AM05 predicts that a neutral Cs vacancy in CsO2 [I4/mmm] (under -2% of biaxial strain in the (001) plane, 24-atom cell, Cs-rich) (remark: doubtful: it includes the strain energy of another functional's geometry) has a formation enthalpy of 3.2 eV.
GGA-PBE gives a neutral silver vacancy defect (Vac<sub>Ag</sub>) in delafossite silver indium oxide (28-atom supercell, referenced to the pure elements) a formation enthalpy of 1.4 eV.
PET-OMat-S (machine-learned potential) gives a neutral Ga-on-Se antisite (site 2 of 3) in Ga4TeSe3 [P3m1] (32-atom cell, from the pure elements) (remark: doubtful: it includes the strain energy of another functional's geometry) a formation enthalpy of 2.7 eV.
WC predicts that a neutral oxygen vacancy defect (Vac<sub>O</sub>) (site 6 of 6) in ordered Hf<sub>0.75</sub>Zr<sub>0.25</sub>O<sub>2</sub> [Pmm2] (24-atom supercell, referenced to the pure elements) (remark: doubtful: it includes the strain energy of another functional's geometry) has a formation enthalpy of 6.5 eV.
GGA-PBEsol gives a neutral indium vacancy defect (Vac<sub>In</sub>) in indium monoarsenide [Imm2] ((110) biaxial strain ε = +2.25%, 32-atom cell, As-rich limit) (remark: doubtful: it includes the strain energy of another functional's geometry) a formation enthalpy of 3.3 eV.
GGA-PBEsol predicts that a neutral Li interstitial in ScBi2AlO6 [R3] (40-atom cell, from the pure elements) has a formation enthalpy of 1.2 eV.
r2SCAN+D4 gives a neutral oxygen vacancy defect (Vac<sub>O</sub>) (next to 1 Cu and 1 La) in SrLaCuO<sub>4</sub> [I4mm] (35-atom supercell, referenced to the pure elements) (remark: doubtful: it includes the strain energy of another functional's geometry) a formation enthalpy of 2.7 eV.
r²SCAN gives a neutral yttrium vacancy defect (Vac<sub>Y</sub>) in YGa<sub>2</sub>N<sub>3</sub> [P3m1] (24-atom supercell, referenced to the pure elements) a formation enthalpy of 4.6 eV.
SevenNet-0+D3(BJ) (machine-learned potential) gives a neutral oxygen vacancy defect (Vac<sub>O</sub>) (2-fold site) in HfSnSi<sub>2</sub>O<sub>8</sub> [I-4m2] (36-atom supercell, referenced to the pure elements) a formation enthalpy of 6.0 eV.
PET-OMat-S (machine-learned potential) predicts that a neutral iron-on-palladium antisite defect (Fe<sub>Pd</sub>) in L12 Pd<sub>3</sub>Fe (32-atom cell, Pd-rich growth conditions) has a formation enthalpy of 0.6 eV.
LDA gives a neutral indium vacancy defect (Vac<sub>In</sub>) in ordered In<sub>0.5</sub>GaAl<sub>0.5</sub>O<sub>3</sub> [R3] (40-atom supercell, referenced to the pure elements) a formation enthalpy of 8.7 eV.
MACE-MPA-0 (machine-learned potential) predicts that a neutral hafnium vacancy defect (Vac<sub>Hf</sub>) in CuHf<sub>2</sub>Sb<sub>3</sub> [P-4m2] (24-atom supercell, referenced to the pure elements) has a formation enthalpy of 2.3 eV.